formula & symmetry & method & index of refraction n for 589 nm light \\
\hline
C$_{28}$H$_{24}$N$_{2}$O$_{4}$S$_{4}$ & #2 & r2SCAN+rVV10 shifted to the HSE06 gap & 1.49 \\